Simulation summary

| Compound | Symmetry | System | Method | Remark | Fermi-contact hyperfine coupling a for silicon-29 [MHz] | b(²⁹Si) (A∥ = a + 2b) [MHz] |
|---|---|---|---|---|---|---|
| diamond cubic silicon | Fd$\bar{3}$m | Ti$_{i}$, charge +1, spin 3/2, about Td symmetry, nucleus: Si with 4 Si at 2.36 Å, 6.1 Å from the atom with the most spin, mean of 24 alike | DFT-HSE06 | the isotropic part lacks core polarization | -1.69 | -0.19 |